Crystal & Case & Functional & Remark & Log10 of the uptake rate on Ru(0001) over that on HfO2 (150 °C) & Log10 of the uptake rate on Ru(0001) over that on HfO2 (250 °C) \\
\hline
pair of bare Ru(0001) and, as its reference, amorphous HfO2 with 6.7 OH/nm² & initial uptake of tetrakis(tert-butoxo)hafnium after the inhibitor acetylacetone (enol) (100 Pa; a layer with a one-molecule gap in each cell wherever it stays), precursor partial pressure 10 Pa & transition-state theory on rev-vdW-DF2//r²SCAN+rVV10 (no better than guessing on published processes) & this method missed its lab check on sticking probabilities; first steps on ideal surfaces, not a film's selectivity; one patch of a glass that a learned potential made; this approach missed its lab check on selectivity; uptake on HfO2 is rough; uptake on Ru(0001) may be too high & 20.5 & 17.1 \\